Computed values

CuGaSi2As4 (space group No. 121) by HSE -> formation energy -0.18 eV per atom
CsCl-type MgRh by r²SCAN -> formation energy -0.47 eV per atom
Ta2Zn3Ga14Ge (space group No. 166) by r²SCAN -> formation energy 0.07 eV per atom
chalcopyrite-type CuPN2 by HSE -> formation energy -0.26 eV per atom
cubic Hf3N4 by r²SCAN -> formation energy -1.79 eV per atom
MgGaAlO4 (space group No. 91) by r²SCAN -> formation energy -2.81 eV per atom
MnOs8Cu (space group No. 164) by r²SCAN -> formation energy 0.01 eV per atom
Sr3Al2Si3O12 (space group Ia-3d) by r²SCAN0 -> formation energy -3.26 eV per atom